formula; symmetry; functional; remark; formation energy per atom [eV/atom]
trigonal ordered Hf0.5Zr0.25Ti0.25Cl3; #162; SevenNet-l3i5 (machine-learned potential); doubtful: it includes the strain energy of another functional's geometry; -1.75